DFT results

Ge₂MoSi₂Ta (C2/m); DFT (PBE) (remark: doubtful: it includes the strain energy of another functional's geometry); ΔH<sub>f</sub> -0.24 eV/atom